DFT results

| Formula | Method | Remark | Result |
|---|---|---|---|
| Ta3Pb/a-Al2O3 interface | r2SCAN with HSE06 band edges | a learned potential made the glass; doubtful | p-SBH 4.061 eV |
| Rh(111) on TiO2(110) (rutile structure) | r2SCAN+rVV10 | - | interfacial distance 1.79 angstrom |
| AlGaAs2 (100) (P-4m2) [zincblende (110)] with a ZnSe (110) (F-43m) overlayer, coincidence cell 3 | r2SCAN+rVV10 with dielectric-dependent hybrid r2SCAN band edges | this method missed its lab check | band offset VBM(film) − VBM(substrate) -0.93 eV; band offset CBM(film) − CBM(substrate) -0.03 eV |
| Ir3Pt/a-HfSiO4 interface | r²SCAN | a learned potential made the glass; this method failed a lab check: effective work function on HfO₂ | effective work function 5.373 eV |
| P-3m1 BaMg2P2(0001) on P63/mmc BN(0001) | r2SCAN+rVV10 with HSE06 band edges | - | band offset VBM(film) − VBM(substrate) 2.94 eV; band offset CBM(film) − CBM(substrate) -0.82 eV |
| largely disordered AuSr/a-HfSiO4 interface | r2SCAN with HSE06 band edges | a learned potential made the glass; doubtful | p-SBH 5.133 eV |
| Pb (111)/monolayer GaSe contact | r2SCAN+rVV10 | - | unrelaxed work of separation W_sep 0.306 J/m2; interlayer distance 3.49 angstrom; contact work function 3.819 eV; vacuum level change (sheet-covered minus bare surface) 0.106 eV |
| Al3Ti on amorphous Al2O3 | r²SCAN | a learned potential made the glass | work function of the metal surface exposed by separating the interface 4.157 eV; unrelaxed work of separation 1.553 J/m2 |
| Pd13Te3 (111) (Fd-3m)/BeO (10-10) (P63mc) interface | r2SCAN+rVV10 with HSE06 band edges | this method failed a lab check: a barrier's change between two metals on one substrate | n-SBH 5.51 eV; p-SBH 4.09 eV |
| HfSiO4 (101) (I41/amd) deposited on Rh (100) (Fm-3m) | r2SCAN+rVV10 | an idealized interface; this method failed its lab check | high-frequency (clamped-ion) inverse interface capacitance -0.1 m²/F; EOT increase with ions held fixed 0.0 angstrom |
| ZnSnP2 (110) (I-42d) with a ZnSe (110) (F-43m) overlayer | HSE06 | not checked against measurements | band offset VBM(film) − VBM(substrate) -0.58 eV; band offset CBM(film) − CBM(substrate) 0.04 eV |
| CuPd(110) on Ta2O5(110) (B-type pentoxide structure) | r2SCAN+rVV10 | this method failed a lab check: a work of adhesion's change between two substrates | work of separation W_sep 1.19 J/m2; metal–substrate work of adhesion Wa (not exceeding 2σ_metal) 1.19 J/m2; wetting angle 113 deg |